Calculated properties

## triclinic Mg3Fe3(PO4)4 [P1]
r2SCAN+U and HSE06 results
remark: signs depend on the cell's orientation
piezoelectric tensor component e31: 0.00 C m⁻²
piezoelectric tensor component e32: -0.01 C m⁻²
piezoelectric tensor component e33: -0.02 C m⁻²
piezoelectric tensor component e34: 0.00 C m⁻²
piezoelectric tensor component e35: 0.01 C m⁻²
piezoelectric tensor component e36: 0.00 C m⁻²

## triclinic BaAg2SiTeSe3 [P1]
r2SCAN+rVV10 and r2SCAN results
remark: signs depend on the cell's orientation
piezoelectric tensor component e31: -0.18 C m⁻²
piezoelectric tensor component e32: 0.00 C m⁻²
piezoelectric tensor component e33: -0.01 C m⁻²
piezoelectric tensor component e34: 0.00 C m⁻²
piezoelectric tensor component e35: -0.03 C m⁻²
piezoelectric tensor component e36: -0.15 C m⁻²

## rhombohedral CaIn2SnO6 [R3]
r2SCAN results
remark: signs depend on the cell's orientation
piezoelectric tensor component e11: -0.26 C m⁻²
piezoelectric tensor component e14: 0.06 C m⁻²
piezoelectric tensor component e15: 0.09 C m⁻²
piezoelectric tensor component e22: 0.05 C m⁻²
piezoelectric tensor component e31: 0.04 C m⁻²
piezoelectric tensor component e33: 0.01 C m⁻²

## orthorhombic Te2SO7 [Pmn2_1]
r2SCAN+rVV10 and r2SCAN results
remark: signs depend on the cell's orientation
piezoelectric tensor component e15: -0.70 C m⁻²
piezoelectric tensor component e24: 0.45 C m⁻²
piezoelectric tensor component e31: 0.44 C m⁻²
piezoelectric tensor component e32: 0.78 C m⁻²
piezoelectric tensor component e33: 1.36 C m⁻²

## PKU-5 (Al4B6O15)
r2SCAN results
remark: signs depend on the cell's orientation
piezoelectric tensor component e11: 0.02 C m⁻²
piezoelectric tensor component e14: 0.02 C m⁻²
piezoelectric tensor component e15: -0.01 C m⁻²
piezoelectric tensor component e22: -0.15 C m⁻²
piezoelectric tensor component e31: -0.04 C m⁻²
piezoelectric tensor component e33: 0.06 C m⁻²

## Ag2AsPSe4 [P1]
r2SCAN+rVV10 and r2SCAN results
remark: signs depend on the cell's orientation
piezoelectric tensor component e31: -0.04 C m⁻²
piezoelectric tensor component e32: -0.04 C m⁻²
piezoelectric tensor component e33: -0.14 C m⁻²
piezoelectric tensor component e34: -0.08 C m⁻²
piezoelectric tensor component e35: -0.07 C m⁻²
piezoelectric tensor component e36: 0.01 C m⁻²

## BaGaAlO4 [C2]
r2SCAN results
remark: signs depend on the cell's orientation
piezoelectric tensor component e34: 0.14 C m⁻²
piezoelectric tensor component e36: 0.17 C m⁻²

## monoclinic Sn3GeSe4 [Pm]
r2SCAN+rVV10 and r2SCAN results
remark: signs depend on the cell's orientation
piezoelectric tensor component e11: 0.31 C m⁻²
piezoelectric tensor component e12: 0.10 C m⁻²
piezoelectric tensor component e13: -0.03 C m⁻²
piezoelectric tensor component e15: -0.07 C m⁻²
piezoelectric tensor component e24: -0.01 C m⁻²
piezoelectric tensor component e26: 0.26 C m⁻²